DFT results

We ran LAK + Landauer transport on phosphorus on the Al sublattice at the Σ3 (112)[1-10] symmetric tilt grain boundary in RuAl with the CsCl structure (boundary loaded with 4.59 solute atoms per nm²) (remark: the same calculation in r2SCAN missed its lab check on pure metals' clean boundaries; the solute hardly binds there; the solute's site lies off the boundary plane; may not be converged) and found that its solute-induced increase in specific grain boundary resistance is 0.18 fΩ m², its RA is 0.877 fΩ m², its mean electron reflection probability is 54.5 % and its Landauer conductance divided by cross-sectional area is 0.6211 ×10¹⁵ S/m².
When Si at the Σ19 (116)[1-10] symmetric tilt grain boundary in bcc Mo (substituting for Mo, 1.63 solute atoms per nm²) is calculated with PBEsol + Landauer transport (remark: the same calculation in r2SCAN missed its lab check on pure metals' clean boundaries; may not be converged), the solute-induced increase in specific grain boundary resistance is 0.040 fΩ m², the RA is 0.860 fΩ m², the mean electron reflection probability is 52.2 % and the Landauer conductance divided by cross-sectional area is 0.6074 ×10¹⁵ S/m².
When W at the (10-13)[1-210] symmetric tilt grain boundary in hcp Ru (substituting for Ru, 1.5 solute atoms per nm²) is calculated with r2SCAN + Landauer transport (remark: this method missed its lab check on pure metals' clean boundaries; may not be converged), the solute-induced increase in specific grain boundary resistance is 0.037 fΩ m², the RA is 0.355 fΩ m², the mean electron reflection probability is 38.5 % and the Landauer conductance divided by cross-sectional area is 1.084 ×10¹⁵ S/m².
We ran r2SCAN + Landauer transport on S at the Σ13 (320)[001] symmetric tilt grain boundary in fcc Cu (substituting for Cu, 1.45 solute atoms per nm²) (remark: this method missed its lab check on pure metals' clean boundaries; may not be converged) and found that its solute-induced increase in specific grain boundary resistance is 0.214 fΩ m², its RA is 0.331 fΩ m², its mean electron reflection probability is 27.8 % and its Landauer conductance divided by cross-sectional area is 0.8405 ×10¹⁵ S/m².
We ran r2SCAN + Landauer transport on the interstitially H-doped Σ5 (310)[001] symmetric tilt GB in CsCl-type NiAl (boundary loaded with 1.29 solute atoms per nm²) (remark: this method missed its lab check on pure metals' clean boundaries) and found that its solute-induced increase in specific grain boundary resistance is 0.020 fΩ m², its RA is 0.595 fΩ m², its mean electron reflection probability is 37.3 % and its Landauer conductance divided by cross-sectional area is 0.6274 ×10¹⁵ S/m².
When Ta at the Σ11 [1-10] symmetric tilt grain boundary with (113) boundary plane in fcc Rh (substitutional solute on the Rh site, 2.78 atoms nm⁻²) is calculated with PBEsol + Landauer transport (remark: the same calculation in r2SCAN missed its lab check on pure metals' clean boundaries; the solute hardly binds there; the solute's site lies off the boundary plane; may not be converged), the solute-induced increase in specific grain boundary resistance is 0.11 fΩ m², the RA is 0.311 fΩ m², the mean electron reflection probability is 42.1 % and the Landauer conductance divided by cross-sectional area is 1.356 ×10¹⁵ S/m².
When P substituting for Sc at the Σ3 (112)[1-10] symmetric tilt grain boundary in L12 Al3Sc (0.61 solute atoms per nm²) is calculated with LAK + Landauer transport (remark: the same calculation in r2SCAN missed its lab check on pure metals' clean boundaries; may not be converged), the solute-induced increase in specific grain boundary resistance is 0.050 fΩ m², the RA is 1.82 fΩ m², the mean electron reflection probability is 50.5 % and the Landauer conductance divided by cross-sectional area is 0.2776 ×10¹⁵ S/m².